KNaCaSn (F-43m); r2SCAN meta-GGA; electron band mass 0.28 m0
tetragonal SrAg2Te2 (I4/mmm); GGA-PBEsol; electron band mass 0.20 m0
tetragonal Sr4SnTe5 (I4/mmm); r2SCAN meta-GGA; electron band mass 0.17 m0
tetragonal Li2BeSnS4 (I-4); PBEsol+D3; electron band mass 0.42 m0
tetragonal La2PtO2 (I4/mmm); TASK; electron band mass 0.41 m0
ZnInPS (R3m); mBJ; electron band mass 0.21 m0
rhombohedral NaYIn2Br6 (R3); r²SCAN+rVV10; electron band mass 0.96 m0
tetragonal YScO2H2 (P-4m2); r2SCAN meta-GGA; electron band mass 0.91 m0
NaCu2PSeS3 (Cm); GGA-PBEsol (remark: doubtful); electron band mass 0.23 m0
monoclinic Bi2Se2IBr (Pm); r²SCAN+D3(BJ); electron band mass 0.27 m0
monoclinic BaSr3Mg2As4 (Cm); GGA-PBEsol (remark: doubtful); electron band mass 0.16 m0
orthorhombic Cs2KNaOAt2 (Immm); DFT-LDA; electron band mass 0.27 m0
rhombohedral RbBrF2 (R-3m); HSE06 hybrid DFT; electron band mass 0.94 m0
cubic BTaO4 (F-43m); LDA+U (remark: doubtful); electron band mass 5.86 m0
tetragonal Ba2CaSiO5 (P-42m); r²SCAN+D4; electron band mass 0.43 m0
orthorhombic CaCd2ZnO4 (Imma); GGA-PBEsol; electron band mass 0.23 m0
orthorhombic SiGeS2Se2 (Imma); SCAN; electron band mass 0.32 m0
triclinic InGaAl2AsPSb2 (P1); DFT-LDA (remark: doubtful); electron band mass 0.07 m0
GaBP2 (Cm); DFT-LDA; electron band mass 0.40 m0
Sr2GeN2F2 (P-3m1); GGA-PBEsol; electron band mass 0.63 m0
LiZnBiF6 (P3); HSE06 hybrid DFT; electron band mass 0.69 m0
rhombohedral Te2P2Se (R-3m); rev-vdW-DF2 (remark: doubtful: the gap is so narrow that the bands may be inverted); electron band mass 0.07 m0
monoclinic LiTa2NbO8 (C2); GGA-PBEsol (remark: doubtful: the cell isn't fully relaxed); electron band mass 1.34 m0
tetragonal AuBiO4 (I-4); r2SCAN meta-GGA; electron band mass 0.54 m0